Calculated properties

Within rev-vdW-DF2, a single As_Ru defect on a site 2.3 Å under the stepped (10-15) surface of Ru (remark: this method missed its lab check on pure metals) is found to have a ΔE_sub (As from AsH3(g) − 3/2 H2(g), Ru to Ru(s)) of -0.35 eV and a segregation energy ΔE_seg referenced to a like site 3.9 Å beneath the surface (negative values favour this site) of -0.35 eV.

The etch step (*C)3SiH + HF(g) → (*C)2SiHF + *CH (HF breaking the Si-C back bond) on hydrogen-terminated 4H-SiC(0001) with one Si-H bond per top-layer Si atom (in-plane cell area of 0.98 nm²) was studied in r²SCAN+rVV10 (remark: on the hexagonally stacked one of this polytype's two terraces), where its theoretical gap between the highest occupied and lowest unoccupied levels of the thin slab before reaction, including surface states equals 2.84 eV, its theoretical thin-slab band gap including surface states at the transition state equals 2.79 eV and its theoretical thin-slab band gap including surface states with the products adsorbed equals 2.78 eV.

aluminum diboride (#191) was studied in rev-vdW-DF2 (remark: not checked against measurements), where its harmonic formation enthalpy at 298 K equals -0.055 eV per atom.

the aqueous cleavage of the Hf-O bond of Hf(OH)3-OZr(OH)3 (a cluster model of doped or mixed HfO2) by H3PO4 (3 additional explicit H₂O, etchant at 1 mol L⁻¹, path starting with binding of the new group at the metal center) was studied in LC-ωPBE-D3(BJ)/SMD//B3LYP-D4 (remark: this method missed its lab check; rough, as its top isn't a saddle; B3LYP-D4 and ωB97M-V disagree, so the saddle may be misplaced; the metal has fewer neighbors than in many solids, so may react far more easily than its film; the metal may hold too few waters; ωB97M-V's barriers on metals are below measured ones; forms with a further bridge, which can be much lower, were left out), where its ΔG‡ at 25 °C (maximum rise in G from the reactants or any prior on- or off-path minimum) equals 85.4 kJ/mol and its lg(k/s⁻¹) per bond from Eyring theory at 25 °C and c(etchant) = 1 mol/L equals -2.2.

an intact O2 molecule in the interstitial space of amorphous In–Ga–Zn oxide (In/Ga/Zn = 10/1/1) (vs. gas-phase O2, Fermi level set to the CB edge, site by a void, relaxed structure for q = 0: triplet O2, zero metal coordination on each O) was studied in r²SCAN (remark: a learned potential made the glass; not checked against measurements, and a related check on crystals missed; without dispersion; one site in one model; includes a lasting rearrangement of the glass), where its energy of formation for charge state -2 equals 0.68 eV.

A Zn atom (bonded to 4 O; 2.37 Å from the defect) at an O vacancy holding one H (charge -1; as H on metal; the missing O was bonded to 2 In and 1 Ga; nearest metals In at 1.4 Å, In at 1.8 Å, Ga at 2.3 Å, Zn at 3.4 Å and Zn at 3.4 Å) in amorphous In-Ga-Zn-O (In:Ga:Zn = 1:3:2) was studied in r²SCAN (remark: not checked against measurements; a learned potential made the glass; metals trap two of the electrons, and in HSE06 such forms are almost never as stable as charge +1; without the cell's charged background, about 0.2 eV higher per unit of positive charge; with the core hole its sign may differ), where its initial-state zinc 1s core-electron binding energy minus its mean value in the film without defects equals 0.11 eV and its initial-state zinc 1s core-electron binding energy minus that of the same atom without the defect equals 0.10 eV.

Within PBEsol on r²SCAN geometries, germanium hopping between interstitial positions in tantalum carbide (#225) (remark: not checked against measurements) is found to have a migration energy for three-dimensional diffusion of 3.57 eV, a formation energy of the highest transition state for Ge migration, referenced to bulk Ge of 12.51 eV, an energy cost of the true interstitial over the most stable form, where it replaces a host atom on its site of 1.32 eV and an interstitial migration energy E_m along a path that never takes a substitutional site of 2.25 eV.

Within ωB97M-V//ωB97X-D3(BJ), the dissociation of an isolated ScH2 molecule into ScH and H⁻ upon capture of a free electron (remark: not checked against measurements; a ground state's spin is unsure; spin-contaminated) is found to have a thermodynamic threshold energy at 0 K of 1.98 eV.

Within r²SCAN, Fe_Si in diamond cubic silicon (M_tot = 4 μ_B at q = 0, M_tot = 5 μ_B at q = -1) (remark: the spin is unsure; such values missed their lab check) is found to have an emission FWHM at 0 K for electron capture in charge state 0 of 0.09 eV and a 0 K emission peak width (FWHM) for capture of a VBM hole by the -1 charge state of 0.06 eV.

The etch step (*O)3Si(CH3) + HF(g) → (*O)3SiF + CH4(g) (HF replacing CH3) on α-cristobalite SiO2(101) with 4.9 Si-CH3 per nm² (cell area 1.63 nm²) was studied in r²SCAN+rVV10 (remark: not checked against measurements), where its energy of adsorption before the reaction step (negative if bound) equals -0.46 eV, its energy of reaction between the separated reactants and the separated products equals -1.69 eV, its energy of reaction from the isolated reactants to the adsorbed products, without desorption equals -1.76 eV and its desorption energy of the volatile product equals 0.07 eV.

An O atom (bonded to 2 In, 1 Ga and 1 Zn; 3.65 Å from the defect) at an O vacancy holding one H (charge +1; as H on metal; the missing O was bonded to 1 Ga and 3 Zn; nearest metals Ga at 1.8 Å, Zn at 1.9 Å, Zn at 2.9 Å, Zn at 3.1 Å and Ga at 3.3 Å) in a-InGaZnO4 (cooling rate 3 K/ps) was studied in r²SCAN (remark: such values missed their lab check; a learned potential made the glass; includes a lasting rearrangement of the glass), where its ¹⁷O QCC (C_Q) equals 2.12 MHz and its asymmetry parameter of the nuclear quadrupole interaction equals 0.48.

AlH(CH3)2Br(ads) → AlH(CH3)Br(ads) + CH3(ads) on mixed-terminated (Al/Sc) Al3Sc(111) was studied in harmonic transition-state theory on r²SCAN+rVV10//rev-vdW-DF2 (remark: the same calculation in rev-vdW-DF2 missed its lab check on barriers; only an estimate, as no saddle converged; further bonds break past the saddle), where its base-10 logarithm of the forward reaction rate constant in s⁻¹ at 200 °C equals 2.0, its base-10 logarithm of the forward reaction rate constant in s⁻¹ at 300 °C equals 3.7, its base-10 logarithm of the forward reaction rate constant in s⁻¹ at 400 °C equals 5.0 and its log10 k_b (s⁻¹ per site, unit coverages) at 300 °C equals 3.3.

a Pbcn Hf0.5Zr0.5O2 (001) slab in vacuum (2 cation layers) (Miller indices referred to a 5.0 × 5.7 × 5.2 Å cell, alternating Hf and Zr planes, clean surface) was studied in one-shot HSE06 on r²SCAN+rVV10 orbitals and geometries (remark: not checked against measurements), where its parent-crystal ΔE vs. bulk monoclinic (P21/c) equals 82.6 meV per cation.

the gas-phase reaction Ti(C5Me5)(NEtMe)3 → Ti(C5Me5)(NEtMe)2 + NEtMe was studied in r²SCAN-D4//PBE0-D3(BJ) (remark: not checked against measurements), where its bond dissociation enthalpy, ΔH_298 equals 259.7 kJ/mol.

Within PBEsol on HSE06 geometries, Vac_O in monoclinic zirconia (#14) (charge +1, spin 1/2, on the O site with 3 Zr at a mean 2.09 Å, about C1 symmetry, nucleus: O with 4 Zr at 2.10 to 2.28 Å, 4.98 Å from the atom with the most spin) (remark: the sign means little, as η is near 1) is found to have a nuclear quadrupole coupling constant of ¹⁷O of -0.67 MHz.

Within r²SCAN, an O atom (bonded to 4 Zn; 2.92 Å from the defect) at interstitial H (charge +1; as a hydroxyl; nearest metals Zn at 2.5 Å, In at 2.6 Å, In at 2.6 Å, Zn at 2.6 Å and Zn at 2.9 Å) in amorphous oxide of In and Zn in the atomic ratio 1:1 (remark: such values missed their lab check; a learned potential made the glass; includes a lasting rearrangement of the glass) is found to have a ¹⁷O QCC (C_Q) of -1.31 MHz and an asymmetry parameter of the nuclear quadrupole interaction of 0.88.

Within r²SCAN+rVV10, tetrakis(dimethylamido)hafnium adsorbed on a full inhibitor layer of butylamine (bound by BuNH2 + OH* → C4H10N* + H2O; 4.2 per nm²), less one molecule per cell, on amorphous HfO2 surface bearing 6.7 OH groups per nm² (supercell area of 1.19 nm²) (remark: not checked against measurements; one patch of a glass that a learned potential made; the adsorbed precursor has a lower state, perhaps behind a barrier) is found to have a molecular adsorption energy, E(surface + molecule) − E(surface) − E(molecule) of -0.89 eV.

Hf0.5Zr0.5O2 (polar orthorhombic Pca2₁) doped with Co on 3.12% of the cation sublattice and charge-balanced by vacancies on 1.56% of O sites (fully relaxed (zero stress), one Zr16Hf15CoO63 SQS realization, single ferroelectric domain, Voigt axes 1 ∥ long lattice vector and 3 ∥ P counted from fluorite) was studied in r²SCAN+rVV10 (remark: not checked against measurements), where its d33 equals -2.0 pm/V, its d31 equals -2.2 pm/V, its d32 equals -2.8 pm/V, its d15 equals -2.7 pm/V, its d24 equals 7.7 pm/V and its effective piezoelectric coefficient d33,f of a clamped film along c equals -3.60 pm/V.

Within r²SCAN-D4//ωB97X-D3(BJ), the gas-phase dissociative ionization e⁻ + AlMe2(CF3) → AlMe2⁺ + CF3 + 2 e⁻ (remark: not checked against measurements) is found to have a thermodynamic threshold energy at 0 K of 9.52 eV.

the Σ31 (7-32)[11-2] symmetric tilt grain boundary in bcc W was studied in r²SCAN (remark: not checked against measurements), where its work of separation into two free surfaces equals 5.22 J/m^2.

dissociative ionization of gaseous SiH(NSi2H6) into Si(NSi2H6) + H⁺ + 2 e⁻ by electron impact was studied in B2GP-PLYP-D3(BJ)//ωB97X-D3(BJ) (remark: not checked against measurements), where its thermodynamic threshold energy at 0 K equals 16.68 eV.

gas-phase negative ion formation via e⁻ + PClBr2 → PBr2⁻ + Cl was studied in CCSD(T)//ωB97X-D3(BJ) (remark: not checked against measurements), where its thermodynamic threshold energy at 0 K equals 1.28 eV.

*TaI5 + *SiCl3 → *TaI4 + *SiCl3I on Si-terminated TaSi2(10-12) was studied in RPBE//rev-vdW-DF2 (remark: the barrier may be far too high, as the path may not begin at the reactant's lowest pose; only an estimate, as no saddle converged; further bonds break past the saddle), where its E_act vs. separately adsorbed reactants equals 1.15 eV.

Within r²SCAN, B at the Σ3 (111)[1-10] symmetric tilt grain boundary in bcc Mo (one solute atom per 0.69 nm²) (remark: this method missed its lab check) is found to have an E_seg,min (from a bulk Mo interstitial site, negative if bound) of -2.84 eV.

Within HSE06//r²SCAN+rVV10, the reaction N(surface) + 3 HF(g) → 3 F(surface) + NH3(g) on initially clean AlN(10-10) with 6.5 nm⁻² of N replaced, each by 3 F (cell area 0.93 nm²) (remark: not checked against measurements; a rebuilt layer, which a real surface needn't reach) is found to have a coverage-averaged reaction energy, 0 → this coverage of -4.75 eV and a mean reaction energy between 4.3 nm⁻² and this coverage of -3.73 eV.

the reaction MgI(OH)(g) → MgI(g) + OH(g) was studied in ωB97M-V//ωB97X-D3(BJ) (remark: not checked against measurements), where its D_0 equals 4.63 eV.

Within HSE, Ga3Ti2 (#83) (r2SCAN-relaxed structure) is found to have a ρ₀λ product along a (constant mean free path approximation) of 14.0 ×10⁻¹⁶ Ω m², a c-axis ρ₀λ figure of merit in the constant-mean-free-path approximation of 20.0 ×10⁻¹⁶ Ω m² and a ratio λ/⟨σ⟩ of mean free path to direction-averaged conductivity (constant λ) of 15.6 ×10⁻¹⁶ Ω m².

An O atom (bonded to 4 Zn; 3.63 Å from the defect) at interstitial H (charge -1; as a hydroxyl; nearest metals Zn at 2.4 Å, Zn at 2.4 Å, In at 2.5 Å, In at 2.6 Å and Zn at 3.4 Å) in amorphous oxide of In and Zn in the atomic ratio 1:3 was studied in LAK on r²SCAN geometries (remark: such values missed their lab check; a learned potential made the glass; it may ionize in a larger cell; metals trap two of the electrons, and in HSE06 such forms are almost never as stable as charge +1), where its ¹⁷O QCC (C_Q) equals -1.04 MHz.

Within scalar-relativistic MP2, the Ti + Mn system (two neutral atoms in free space) (lowest-energy electronic solution found, head-on encounter, energy as E_CM) (remark: not checked against measurements; less sure, as one determinant describes the pair poorly; far from CCSD(T), as second order isn't enough) is found to have a distance of closest approach at 3 eV of 1.235 angstrom.

Within LAK, interstitial O in a stack of amorphous HfO2 between W(110) electrodes (3.4 Å inside the electrode from interface 1, 8.8×10¹³ per cm²) (remark: one site in one model; includes a wider rearrangement of the stack; not checked against measurements) is found to have a defect formation energy, E_F set by the metal electrode, μ from the total energy of the O2 molecule of 0.66 eV.

Within r²SCAN on r²SCAN+rVV10 geometries, a surface Rh atom (bonded to 9 Rh, and to F of the adsorbate; level with the adsorbate-free surface's top heavy atom; one of 3 alike) beside adsorbed atomic F on bare Rh(111) surface (areal coverage of 1.01 per square nanometer) is found to have a ground-state Bader charge of Rh of 0.13 e and a Bader charge on Rh in the core-hole state, including the charge of the hole of 0.00 e.

SiH2(NHtBu)2 adsorbed on fluorinated α-Al2O3(0001), with 15.3 bridging F per nm² (adsorbed as the whole molecule, 0.73 per square nanometre) was studied in rev-vdW-DF2//r²SCAN+rVV10 (remark: not checked against measurements), where its adsorbate binding energy E_b (more negative = stronger binding) equals -0.47 eV.